Compound	Method	Remark	Result
glassy Hf24.3Ti9O66.7	r2SCAN+rVV10	a learned potential made the glass	density ρ 8.174 g/cm³; Young modulus 147.152 GPa; mean number of nearest neighbours around a cation 6.332; average bond length 2.070 Å; energy of formation -3.617 eV per atom
amorphous Zr57Ta43 oxide	r2SCAN+rVV10	a learned potential made the glass; this method failed its lab check; its conductivities tend to be low	Allen–Feldman κ at 600 K 1.02 W m⁻¹ K⁻¹